Relaxed structures from a DFT study of these cases:
- a regular C-C bond with added F near the interface of SiO2 on the polar faces of 4H-SiC (model 4)
- a regular C-C bond near the interface of SiO2 on the polar faces of 4H-SiC (model 4)

They can include metastable forms and reference structures, such as a clean host or a free molecule. Learned potentials proposed many of the starting structures, and made any amorphous part.

A periodic cell (C92FH8O62Si118, charge -2, net moment 1 μB), relaxed in r2SCAN:
281
Lattice="11.0972 0 0 -0.4268 11.089 0 -0.2095 -0.4619 25.8273" pbc="T T T"
C 8.882 4.117 0.637
C 10.209 9.21 0.55
C 1.644 0.389 0.707
C 9.734 1.12 0.715
C 6.709 1.912 0.68
C 0.759 3.326 0.705
C 7.177 9.955 0.691
C 4.179 10.66 0.733
C 3.767 2.57 0.826
C 5.918 4.711 0.808
C 2.944 5.531 0.773
C -0.047 6.276 0.76
C 8.042 7.029 0.79
C 5.07 7.733 0.825
C 2.181 8.555 0.756
Si 6.315 0.145 1.262
Si 0.347 1.604 1.348
Si 8.447 2.368 1.304
Si 10.591 4.566 1.346
Si 1.677 6.785 1.311
Si 9.766 7.517 1.316
Si 0.804 9.741 1.313
Si 8.917 10.456 1.268
Si 3.348 0.837 1.381
Si 2.477 3.814 1.36
Si 7.624 5.3 1.375
Si 4.641 6.003 1.368
Si 6.769 8.235 1.395
Si 5.443 3.052 1.52
Si 3.838 8.967 1.516
C 6.345 0.127 3.192
C 0.36 1.6 3.229
C 8.468 2.347 3.211
C 10.599 4.554 3.232
C 1.659 6.788 3.219
C 9.762 7.525 3.218
C 0.795 9.724 3.209
C 8.909 10.46 3.179
C 3.351 0.844 3.264
C 5.476 3.058 3.349
C 2.489 3.811 3.252
C 7.622 5.29 3.258
C 4.649 6.016 3.263
C 6.774 8.255 3.269
C 3.809 8.985 3.346
Si 9.747 1.096 3.849
Si 1.633 0.362 3.874
Si 6.777 1.825 3.894
Si 3.755 2.571 3.917
Si 0.781 3.324 3.874
Si 8.9 4.06 3.875
Si 5.921 4.801 3.918
Si 2.926 5.538 3.873
Si -0.055 6.286 3.854
Si 8.055 7.021 3.883
Si 5.085 7.738 3.923
Si 2.072 8.498 3.882
Si 10.182 9.247 3.857
Si 7.201 9.988 3.851
Si 4.228 10.727 3.901
C 9.744 1.1 5.743
C -0.067 6.282 5.738
C 10.173 9.242 5.745
C 1.641 0.364 5.756
C 6.771 1.832 5.776
C 3.766 2.577 5.785
C 0.775 3.318 5.756
C 8.894 4.056 5.759
C 5.918 4.794 5.788
C 2.924 5.541 5.755
C 8.046 7.016 5.763
C 5.065 7.752 5.79
C 2.059 8.503 5.76
C 7.194 9.98 5.75
C 4.218 10.723 5.779
Si 8.046 0.607 6.405
Si 5.058 1.354 6.422
Si 2.059 2.091 6.401
Si 10.165 2.82 6.397
Si 7.193 3.557 6.417
Si 4.202 4.302 6.4
Si 1.208 5.048 6.373
Si 9.324 5.785 6.387
Si 6.339 6.518 6.409
Si 3.346 7.269 6.393
Si 0.348 8.006 6.389
Si 8.47 8.742 6.39
Si 5.491 9.483 6.411
Si 2.5 10.229 6.397
Si 10.601 10.966 6.381
C 11.027 -0.117 8.28
C 8.038 0.603 8.305
C 5.053 1.347 8.319
C 2.056 2.105 8.286
C 10.156 2.819 8.291
C 7.186 3.556 8.313
C 4.193 4.299 8.28
C 1.2 5.046 8.255
C 9.31 5.775 8.278
C 6.319 6.511 8.297
C 3.339 7.269 8.271
C 0.348 8.008 8.279
C 8.459 8.743 8.284
C 5.485 9.482 8.308
C 2.496 10.232 8.284
Si 1.647 0.385 8.908
Si 9.74 1.095 8.941
Si 3.765 2.584 8.935
Si 0.762 3.331 8.91
Si 8.894 4.056 8.94
Si 5.893 4.779 8.927
Si 2.912 5.537 8.88
Si -0.077 6.269 8.891
Si 8.026 7.008 8.899
Si 5.043 7.755 8.921
Si 2.064 8.505 8.895
Si 10.169 9.25 8.902
Si 7.194 9.972 8.943
Si 4.202 10.708 8.947
Si 6.762 1.833 8.954
C 2.914 5.54 10.727
C 1.666 0.404 10.783
C 9.742 1.091 10.846
C 3.759 2.593 10.822
C 0.744 3.34 10.778
C 8.893 4.067 10.842
C 5.884 4.766 10.816
C -0.074 6.275 10.762
C 8.019 7.006 10.769
C 5.045 7.752 10.811
C 2.064 8.513 10.765
C 10.18 9.262 10.781
C 7.205 9.971 10.847
C 6.77 1.829 10.852
C 4.214 10.698 10.851
Si 9.743 7.519 11.336
Si 0.364 1.625 11.416
Si 2.437 3.847 11.447
Si 7.58 5.28 11.431
Si 4.593 6.013 11.398
Si 1.642 6.771 11.356
Si 6.76 8.244 11.434
Si 0.805 9.774 11.379
Si 6.353 0.102 11.5
Si 3.381 0.879 11.464
Si 8.481 2.343 11.492
Si 5.455 3.032 11.482
Si 10.599 4.59 11.508
Si 3.749 8.962 11.473
Si 8.909 10.45 11.518
C 2.234 4.026 13.196
C 1.63 6.836 13.187
C 9.713 7.547 13.153
C 0.837 9.87 13.225
C 0.368 1.655 13.274
C 7.501 5.272 13.316
C 4.553 6 13.268
C 6.763 8.232 13.329
C 6.377 0.081 13.416
C 3.506 0.9 13.395
C 8.51 2.355 13.409
C 5.436 2.91 13.419
C 3.736 8.915 13.417
C 10.517 4.665 13.509
C 8.925 10.428 13.545
Si 2.815 5.559 13.835
Si 8.075 7.008 13.824
Si 1.704 0.481 13.888
Si 0.753 3.397 13.937
Si 5.754 4.737 13.918
Si -0.039 6.523 13.935
Si 5.069 7.669 13.916
Si 1.871 8.49 13.946
Si 10.339 9.139 13.945
Si 9.815 1.117 13.998
Si 6.843 1.806 14.037
C 4.145 2.208 14.024
Si 8.803 4.133 14.03
Si 4.231 10.617 13.984
H 3.366 2.955 14.081
Si 7.165 9.911 14.077
C 0.346 8.055 15.173
F 4.456 1.883 15.378
O 8.41 6.975 15.442
O 1.54 0.544 15.538
O 2.779 5.535 15.488
O 5.352 7.499 15.545
O 10.074 1.201 15.637
O 0.802 3.111 15.601
O 5.601 4.888 15.552
O 4.257 10.368 15.614
O 7.119 1.864 15.663
O 8.554 4.346 15.671
O 6.84 9.83 15.726
Si 0.471 1.614 16.16
H 0.319 8.117 16.254
Si 8.419 5.746 16.497
Si 5.573 6.208 16.511
Si 5.488 10.11 16.62
Si 2.885 5.493 17.082
Si 6.778 1.786 17.228
O 7.008 6.031 17.308
O 9.742 5.753 17.428
O 6.16 0.338 17.524
O 4.272 6.284 17.488
O 5.68 2.896 17.623
O 1.428 6.054 17.562
O 0.561 1.525 17.759
O 3.246 4.079 17.81
O 4.986 9.115 17.83
O 8.062 1.86 18.241
Si -0.044 6.21 18.231
Si 4.517 3.432 18.595
O -0.342 7.778 18.567
O 10.524 10.408 19.123
Si 0.262 0.907 19.209
Si 4.606 9.617 19.33
O 3.922 -0.294 19.408
O 3.807 2.264 19.418
O 0.02 5.269 19.574
Si -0.007 8.971 19.604
O 5.364 4.338 19.676
O 10.152 1.794 19.848
Si 8.527 1.942 19.795
O 1.594 9.013 19.763
O 1.619 0.96 20.094
Si 3.239 0.968 20.141
O 5.93 10.104 20.067
O 2.258 6.48 20.241
O 4.047 8.382 20.234
O 7.911 3.368 20.327
Si 2.539 8.032 20.636
O 8.026 0.767 20.812
Si 6.439 3.892 20.817
Si 1.079 5.477 20.759
O 8.219 9.243 20.926
O 10.572 8.519 21.075
Si 7.08 10.362 21.124
O 1.798 4.166 21.393
O 5.821 2.602 21.568
O 3.682 1.076 21.711
O 8.601 6.741 21.721
O 6.568 5.136 21.843
Si 9.157 8.26 21.79
O 0.398 6.199 22.039
O 2.148 8.222 22.214
Si 4.587 2.161 22.491
O 6.579 10.08 22.638
Si 7.503 6.097 22.735
O 3.787 3.507 22.914
Si 2.443 4.369 22.888
Si 1.397 7.033 23.044
O 2.618 5.949 23.294
O 6.639 7.37 23.349
O 9.192 8.57 23.393
Si 6.253 8.933 23.742
O 5.209 1.547 23.863
O 8.242 5.168 23.877
O 4.644 9.031 23.938
O 7.65 2.549 24.041
O 2.971 -0.347 24.135
O 0.998 1.429 24.103
O 10.122 3.248 24.084
O 1.473 3.919 24.07
O -0.017 10.059 24.07
O 0.326 7.468 24.177
Si 10.37 8.683 24.52
Si 8.653 3.725 24.58
Si 1.475 0.002 24.684
Si 0.473 2.842 24.692
Si 6.268 2.275 24.86
Si 3.468 9.622 24.872
O 7.048 9.428 25.059
O 5.735 3.835 25.21
O 2.456 8.322 25.181
H 9.527 0.667 25.443
H 2.771 5.079 25.511
H -0.263 5.799 25.493
H 7.792 6.572 25.527
H 3.622 2.119 25.56
H 4.804 7.276 25.56

A periodic cell (C92FH8O62Si118, charge -1), relaxed in r2SCAN:
281
Lattice="11.0972 0 0 -0.4268 11.089 0 -0.2095 -0.4619 25.8273" pbc="T T T"
C 8.879 4.115 0.643
C 10.206 9.209 0.551
C 1.64 0.388 0.707
C 9.731 1.117 0.716
C 6.705 1.911 0.681
C 0.756 3.324 0.708
C 7.171 9.954 0.693
C 4.175 10.66 0.739
C 3.762 2.569 0.826
C 5.914 4.71 0.806
C 2.94 5.528 0.775
C -0.05 6.274 0.759
C 8.038 7.027 0.788
C 5.066 7.731 0.826
C 2.178 8.555 0.762
Si 6.31 0.146 1.258
Si 0.345 1.602 1.344
Si 8.443 2.366 1.297
Si 10.587 4.564 1.342
Si 1.673 6.782 1.305
Si 9.762 7.515 1.309
Si 0.798 9.742 1.31
Si 8.914 10.453 1.262
Si 3.343 0.836 1.377
Si 2.473 3.812 1.356
Si 7.62 5.299 1.371
Si 4.638 6.001 1.364
Si 6.764 8.231 1.39
Si 5.439 3.05 1.515
Si 3.836 8.966 1.515
C 6.344 0.124 3.195
C 0.357 1.595 3.231
C 8.463 2.345 3.209
C 10.595 4.554 3.233
C 1.656 6.787 3.217
C 9.757 7.521 3.215
C 0.789 9.723 3.211
C 8.906 10.458 3.182
C 3.349 0.843 3.264
C 5.471 3.056 3.347
C 2.484 3.809 3.253
C 7.617 5.291 3.259
C 4.649 6.013 3.263
C 6.77 8.252 3.268
C 3.804 8.983 3.347
Si 9.744 1.1 3.843
Si -0.061 6.288 3.849
Si 1.636 0.36 3.869
Si 6.773 1.829 3.89
Si 3.753 2.57 3.914
Si 0.776 3.321 3.872
Si 8.895 4.059 3.874
Si 5.918 4.794 3.914
Si 2.925 5.538 3.868
Si 8.055 7.02 3.877
Si 5.079 7.739 3.918
Si 2.069 8.496 3.884
Si 10.178 9.236 3.853
Si 7.197 9.982 3.852
Si 4.223 10.724 3.899
C 9.744 1.1 5.738
C 2.922 5.541 5.75
C -0.067 6.283 5.736
C 10.176 9.242 5.742
C 7.194 9.982 5.747
C 1.639 0.365 5.753
C 6.771 1.834 5.775
C 3.768 2.575 5.783
C 0.777 3.318 5.752
C 8.894 4.054 5.757
C 5.916 4.795 5.785
C 8.047 7.017 5.761
C 5.068 7.751 5.785
C 2.063 8.503 5.76
C 4.217 10.723 5.777
Si 8.048 0.607 6.41
Si 5.061 1.352 6.425
Si 2.06 2.095 6.403
Si 10.168 2.822 6.396
Si 7.195 3.56 6.417
Si 4.2 4.304 6.401
Si 1.209 5.047 6.377
Si 9.325 5.78 6.389
Si 6.339 6.518 6.416
Si 3.349 7.267 6.392
Si 0.355 8.008 6.388
Si 8.47 8.747 6.389
Si 5.494 9.485 6.411
Si 2.501 10.23 6.396
Si 10.601 10.967 6.389
C -0.063 -0.113 8.281
C 8.046 0.606 8.304
C 5.06 1.351 8.317
C 2.063 2.108 8.284
C 10.162 2.821 8.287
C 7.192 3.559 8.309
C 4.2 4.302 8.277
C 1.207 5.048 8.253
C 9.317 5.779 8.275
C 6.326 6.514 8.297
C 3.347 7.273 8.268
C 0.353 8.01 8.275
C 8.467 8.745 8.281
C 5.493 9.485 8.305
C 2.504 10.236 8.281
Si 1.654 0.389 8.91
Si 9.746 1.098 8.944
Si 3.771 2.588 8.937
Si 0.767 3.334 8.912
Si 8.9 4.059 8.941
Si 5.899 4.782 8.929
Si 2.918 5.539 8.881
Si -0.07 6.271 8.893
Si 8.032 7.011 8.902
Si 5.05 7.758 8.924
Si 2.07 8.508 8.895
Si 10.175 9.254 8.904
Si 7.201 9.976 8.944
Si 4.21 10.711 8.949
Si 6.769 1.837 8.956
C 2.917 5.542 10.724
C 1.669 0.406 10.78
C 9.745 1.093 10.845
C 6.774 1.832 10.849
C 3.763 2.595 10.819
C 0.747 3.342 10.775
C 8.897 4.069 10.838
C 5.887 4.768 10.813
C -0.071 6.277 10.76
C 8.023 7.008 10.766
C 5.048 7.755 10.809
C 2.066 8.514 10.76
C 10.183 9.264 10.778
C 7.208 9.973 10.843
C 4.216 10.7 10.847
Si 9.746 7.521 11.338
Si 0.368 1.628 11.417
Si 2.44 3.849 11.446
Si 7.583 5.282 11.432
Si 4.596 6.014 11.4
Si 1.645 6.772 11.356
Si 6.763 8.246 11.436
Si 0.809 9.776 11.378
Si 6.356 0.105 11.5
Si 3.385 0.882 11.467
Si 8.484 2.347 11.494
Si 5.458 3.034 11.484
Si 10.603 4.591 11.51
Si 3.749 8.964 11.473
Si 8.912 10.451 11.52
C 2.233 4.029 13.192
C 1.633 6.837 13.184
C 9.715 7.55 13.152
C 0.838 9.872 13.221
C 0.369 1.657 13.271
C 7.503 5.274 13.313
C 4.555 6.001 13.265
C 6.763 8.234 13.327
C 6.378 0.083 13.412
C 3.507 0.903 13.393
C 8.512 2.357 13.406
C 5.436 2.912 13.417
C 3.734 8.917 13.417
C 10.519 4.667 13.508
C 8.926 10.43 13.543
Si 2.817 5.56 13.837
Si 8.076 7.01 13.826
Si 1.704 0.484 13.889
Si 0.755 3.398 13.939
Si 5.756 4.739 13.92
Si -0.036 6.525 13.933
Si 5.07 7.669 13.918
Si 1.873 8.492 13.94
Si 10.341 9.142 13.942
Si 9.816 1.12 13.999
Si 6.845 1.809 14.04
C 4.146 2.21 14.024
Si 8.804 4.135 14.031
Si 4.232 10.62 13.986
H 3.368 2.958 14.085
Si 7.165 9.913 14.079
C 0.353 8.061 15.169
F 4.462 1.88 15.372
O 8.415 6.976 15.44
O 1.54 0.544 15.536
O 5.602 4.89 15.55
O 2.778 5.537 15.487
O 5.354 7.499 15.543
O 10.075 1.203 15.635
O 0.805 3.11 15.598
O 4.259 10.366 15.612
O 7.122 1.864 15.662
O 8.553 4.347 15.668
O 6.839 9.831 15.724
Si 0.472 1.614 16.165
H 0.325 8.12 16.251
Si 8.421 5.746 16.499
Si 5.574 6.208 16.513
Si 5.488 10.111 16.623
Si 2.885 5.492 17.084
Si 6.778 1.789 17.23
O 7.01 6.032 17.305
O 9.747 5.751 17.422
O 6.159 0.34 17.522
O 4.272 6.285 17.486
O 5.678 2.899 17.619
O 1.429 6.056 17.561
O 0.558 1.523 17.761
O 3.246 4.079 17.808
O 4.986 9.115 17.83
O 8.061 1.863 18.243
Si -0.043 6.209 18.233
Si 4.516 3.43 18.595
O -0.344 7.775 18.568
O 10.521 10.406 19.126
Si 0.259 0.905 19.212
Si 4.603 9.614 19.332
O 3.92 -0.297 19.407
O 3.808 2.261 19.419
O 0.017 5.265 19.573
Si -0.01 8.969 19.605
O 5.363 4.335 19.677
Si 8.526 1.943 19.798
O 1.59 9.011 19.767
O 10.15 1.793 19.851
O 1.617 0.959 20.095
Si 3.236 0.964 20.139
O 5.926 10.101 20.072
O 2.253 6.477 20.247
O 4.044 8.378 20.235
O 7.91 3.368 20.333
Si 2.536 8.03 20.637
O 8.021 0.768 20.815
Si 6.437 3.891 20.818
Si 1.073 5.471 20.76
O 8.216 9.244 20.932
O 10.569 8.514 21.077
Si 7.076 10.363 21.126
O 1.792 4.162 21.398
O 5.819 2.601 21.573
O 3.678 1.073 21.712
O 8.595 6.738 21.725
Si 9.153 8.257 21.788
O 6.561 5.132 21.85
O 0.39 6.192 22.042
O 2.144 8.219 22.218
Si 4.582 2.158 22.488
O 6.578 10.079 22.645
Si 7.497 6.096 22.736
O 3.784 3.503 22.922
Si 2.442 4.367 22.889
Si 1.391 7.027 23.038
O 2.612 5.947 23.3
O 6.638 7.367 23.362
O 9.188 8.564 23.396
Si 6.254 8.931 23.744
O 5.203 1.544 23.865
O 8.235 5.168 23.886
O 7.651 2.544 24.048
O 4.644 9.026 23.953
O 2.97 -0.349 24.14
O 0.993 1.428 24.107
O 10.12 3.252 24.091
O 1.477 3.918 24.081
O -0.021 10.057 24.073
O 0.33 7.467 24.184
Si 10.369 8.679 24.514
Si 8.65 3.726 24.578
Si 1.472 0.001 24.68
Si 0.472 2.843 24.691
Si 6.263 2.272 24.853
Si 3.467 9.621 24.875
O 7.047 9.429 25.068
O 5.732 3.832 25.213
O 2.453 8.324 25.199
H 9.528 0.663 25.444
H 2.767 5.075 25.512
H -0.264 5.795 25.492
H 7.786 6.568 25.524
H 3.617 2.119 25.559
H 4.801 7.275 25.561

A periodic cell (C92FH8O62Si118, charge +1), relaxed in r2SCAN:
281
Lattice="11.0972 0 0 -0.4268 11.089 0 -0.2095 -0.4619 25.8273" pbc="T T T"
C 8.885 4.119 0.644
C 10.213 9.212 0.554
C 1.645 0.391 0.71
C 9.738 1.121 0.718
C 6.713 1.915 0.688
C 0.762 3.327 0.711
C 7.176 9.961 0.682
C 4.18 10.664 0.742
C 3.769 2.573 0.829
C 5.921 4.713 0.81
C 2.946 5.532 0.779
C -0.043 6.277 0.762
C 8.046 7.029 0.79
C 5.071 7.734 0.826
C 2.182 8.559 0.764
Si 6.316 0.15 1.252
Si 0.351 1.606 1.341
Si 8.451 2.37 1.294
Si 10.594 4.567 1.338
Si 1.68 6.786 1.302
Si 9.77 7.518 1.306
Si 0.804 9.745 1.307
Si 8.92 10.457 1.253
Si 3.349 0.84 1.373
Si 2.479 3.815 1.352
Si 7.628 5.302 1.37
Si 4.645 6.004 1.36
Si 6.771 8.236 1.379
Si 5.446 3.054 1.514
Si 3.842 8.97 1.511
C 6.351 0.127 3.196
C 0.364 1.598 3.235
C 8.471 2.348 3.213
C 10.604 4.556 3.237
C 1.663 6.789 3.221
C 9.766 7.523 3.218
C 0.796 9.724 3.216
C 8.913 10.46 3.183
C 3.355 0.845 3.267
C 2.491 3.812 3.257
C 7.626 5.292 3.264
C 4.657 6.016 3.266
C 6.777 8.255 3.266
C 3.811 8.985 3.349
C 5.478 3.058 3.351
Si 9.751 1.103 3.836
Si -0.052 6.29 3.843
Si 10.185 9.238 3.844
Si 7.204 9.985 3.842
Si 1.643 0.361 3.862
Si 6.78 1.831 3.881
Si 3.76 2.572 3.907
Si 0.784 3.323 3.865
Si 8.905 4.06 3.869
Si 5.926 4.797 3.907
Si 2.933 5.541 3.861
Si 8.063 7.023 3.868
Si 5.087 7.742 3.91
Si 2.077 8.497 3.879
Si 4.23 10.726 3.891
C 9.752 1.103 5.744
C -0.056 6.282 5.744
C 10.184 9.242 5.744
C 7.202 9.984 5.748
C 1.646 0.365 5.758
C 6.779 1.836 5.778
C 3.775 2.577 5.788
C 0.787 3.32 5.758
C 8.907 4.054 5.765
C 5.926 4.798 5.788
C 2.931 5.541 5.756
C 8.057 7.018 5.763
C 5.075 7.753 5.789
C 2.073 8.501 5.767
C 4.224 10.725 5.779
Si 8.055 0.608 6.398
Si 5.069 1.353 6.412
Si 2.066 2.094 6.392
Si 10.183 2.823 6.393
Si 7.206 3.562 6.405
Si 4.211 4.307 6.389
Si 1.22 5.046 6.372
Si 9.335 5.782 6.381
Si 6.35 6.522 6.405
Si 3.358 7.265 6.388
Si 0.364 8.008 6.38
Si 8.478 8.749 6.379
Si 5.501 9.488 6.4
Si 2.509 10.228 6.386
Si 10.607 10.965 6.378
C -0.06 -0.117 8.28
C 8.052 0.61 8.303
C 5.068 1.352 8.32
C 2.071 2.103 8.29
C 10.186 2.821 8.31
C 7.208 3.562 8.31
C 4.214 4.303 8.28
C 1.222 5.045 8.269
C 9.329 5.78 8.28
C 6.338 6.522 8.296
C 3.358 7.263 8.286
C 0.363 8.008 8.281
C 8.473 8.747 8.281
C 5.499 9.489 8.306
C 2.51 10.23 8.284
Si 1.653 0.377 8.889
Si 9.751 1.093 8.932
Si 6.779 1.841 8.939
Si 3.78 2.588 8.903
Si 0.793 3.334 8.915
Si 8.915 4.06 8.931
Si 5.919 4.792 8.907
Si 2.933 5.528 8.879
Si -0.06 6.272 8.881
Si 8.043 7.015 8.89
Si 5.063 7.764 8.913
Si 2.08 8.502 8.888
Si 10.178 9.25 8.892
Si 7.207 9.979 8.932
Si 4.213 10.71 8.934
C 1.661 0.39 10.768
C 9.743 1.089 10.845
C 6.777 1.842 10.844
C 3.776 2.589 10.807
C 0.792 3.342 10.843
C 8.919 4.062 10.843
C 5.911 4.783 10.8
C 2.937 5.52 10.77
C -0.054 6.27 10.762
C 8.037 7.011 10.767
C 5.059 7.767 10.813
C 2.081 8.499 10.772
C 10.184 9.254 10.779
C 7.207 9.98 10.841
C 4.212 10.705 10.848
Si 1.657 6.764 11.345
Si 9.759 7.512 11.334
Si 3.364 0.869 11.43
Si 0.358 1.592 11.406
Si 5.477 3.058 11.444
Si 2.508 3.814 11.405
Si 7.613 5.287 11.419
Si 4.64 6.035 11.385
Si 6.78 8.253 11.431
Si 0.808 9.753 11.361
Si 6.354 0.116 11.485
Si 8.483 2.341 11.492
Si 10.614 4.589 11.491
Si 3.762 8.975 11.479
Si 8.911 10.441 11.514
C 1.691 6.711 13.191
C 9.76 7.5 13.155
C 0.851 9.803 13.209
C 0.33 1.571 13.264
C 7.569 5.266 13.306
C 4.641 6.042 13.26
C 6.795 8.243 13.325
C 6.356 0.11 13.39
C 3.417 1.006 13.353
C 8.468 2.347 13.42
C 5.323 2.991 13.367
C 2.662 3.611 13.412
C 10.643 4.606 13.498
C 3.743 8.965 13.458
C 8.918 10.397 13.549
C 3.84 2.493 13.782
Si 8.106 7.008 13.833
Si 1.668 0.411 13.888
Si 5.824 4.766 13.917
Si 2.99 5.628 13.876
Si 5.118 7.725 13.941
Si 1.906 8.445 13.947
Si 10.351 9.1 13.95
Si 9.759 1.077 14.017
Si 6.746 1.839 14.029
Si 0.727 3.218 13.961
Si 8.85 4.102 14.036
Si 0.004 6.48 13.958
Si 4.207 10.732 13.989
Si 7.142 9.93 14.081
H 2.526 3.911 14.477
F 3.834 2.49 15.188
C 0.392 8.014 15.165
O 8.439 6.969 15.443
O 1.485 0.444 15.528
O 5.646 4.906 15.537
O 2.818 5.504 15.496
O 10.038 1.174 15.646
O 6.944 1.915 15.649
O 0.809 3.009 15.599
O 5.378 7.501 15.552
O 4.242 10.629 15.623
O 8.603 4.342 15.657
O 6.763 9.857 15.704
Si 0.444 1.515 16.202
H 0.388 8.075 16.247
Si 8.46 5.739 16.509
Si 5.615 6.211 16.526
Si 5.444 10.2 16.637
Si 2.899 5.521 17.136
Si 6.728 1.847 17.252
O 7.046 6.018 17.308
O 9.792 5.735 17.403
O 1.437 6.105 17.523
O 4.302 6.291 17.479
O 6.224 0.362 17.579
O 5.555 2.89 17.597
O 0.557 1.462 17.78
O 4.871 9.177 17.773
O 3.202 4.114 17.864
O 8.034 2.003 18.209
Si -0.025 6.214 18.251
O -0.355 7.771 18.57
Si 4.465 3.435 18.65
O 10.489 10.387 19.147
Si 0.231 0.877 19.254
Si 4.579 9.612 19.328
O 3.934 -0.272 19.462
O 3.736 2.278 19.457
O 0.051 5.238 19.556
Si -0.021 8.957 19.625
O 5.36 4.331 19.686
O 10.115 1.789 19.832
Si 8.493 1.974 19.784
O 1.582 9.01 19.752
O 5.963 9.992 20.008
O 1.586 0.936 20.134
Si 3.206 0.968 20.193
O 2.245 6.471 20.224
O 4.026 8.358 20.198
O 7.901 3.388 20.361
Si 2.523 8.023 20.628
O 7.945 0.769 20.731
Si 6.424 3.897 20.85
Si 1.088 5.453 20.767
O 8.263 9.287 20.94
O 10.579 8.482 21.09
Si 7.067 10.348 21.09
O 1.821 4.155 21.404
O 5.801 2.596 21.575
O 8.57 6.752 21.719
O 3.649 1.087 21.756
Si 9.153 8.26 21.8
O 6.538 5.141 21.872
O 0.395 6.174 22.039
O 2.137 8.214 22.205
Si 4.578 2.164 22.517
O 6.553 10.076 22.606
Si 7.486 6.107 22.746
Si 2.455 4.374 22.903
O 3.8 3.516 22.953
Si 1.39 7.024 23.035
O 2.618 5.956 23.302
O 6.634 7.379 23.374
O 9.187 8.56 23.407
Si 6.248 8.946 23.734
O 5.211 1.541 23.881
O 8.235 5.177 23.887
O 7.658 2.55 24.047
O 4.64 9.033 23.95
O 2.971 -0.341 24.143
O 0.992 1.433 24.108
O 10.125 3.263 24.092
O 1.482 3.927 24.088
O -0.019 10.059 24.074
O 0.331 7.466 24.18
Si 10.374 8.68 24.514
Si 8.654 3.735 24.575
Si 1.472 0.005 24.678
Si 0.475 2.849 24.689
Si 6.275 2.276 24.859
Si 3.467 9.627 24.874
O 7.042 9.463 25.054
O 5.743 3.836 25.22
O 2.454 8.33 25.203
H 9.535 0.67 25.445
H 2.773 5.079 25.515
H -0.256 5.798 25.494
H 7.797 6.567 25.526
H 3.625 2.123 25.563
H 4.802 7.278 25.56
